When transfer of CO from adsorbed Ru(CO) to the Ru(0001) surface, leaving a Ru adatom is calculated with r2SCAN+rVV10//rev-vdW-DF2 (remark: the same calculation in rev-vdW-DF2 missed its lab check), the activation barrier relative to the adsorbed reactant is 0.27 eV. We ran r2SCAN+rVV10//rev-vdW-DF2 on the reaction BHBr2* → BBr2* + H* on Mo(321) (remark: the same calculation in rev-vdW-DF2 missed its lab check) and found that its activation barrier relative to the adsorbed reactant is 0.53 eV and its transition-state energy relative to the gas-phase reactant is -2.64 eV. We ran rev-vdW-DF2 on the reaction Rh(acac)(cod)* → Rh(cyclo[CH2CH2CHCHCH2CHCHCH])(acac)* + H* on Rh(111) precovered with 5.7 NH per nm² (1.57 nm² cell, acac: acetylacetonate, cod: 1,5-cyclooctadiene) (remark: this method missed its lab check on clean surfaces' barriers) and found that its activation barrier relative to the adsorbed reactant is 1.59 eV and its transition-state energy relative to the gas-phase reactant is 0.30 eV. When the elementary step SiHCl2* + * → SiHCl* + Cl* on C54-TiSi2(111) with Si termination is calculated with RPBE//rev-vdW-DF2, the activation barrier relative to the adsorbed reactant is 0.10 eV. When the dissociation step *CCHCHCHCCHO → *CCHCHCHC + *HCO on the (211) facet of Ir is calculated with r2SCAN+rVV10//rev-vdW-DF2 (remark: the same calculation in rev-vdW-DF2 missed its lab check), the activation barrier relative to the adsorbed reactant is 0.77 eV.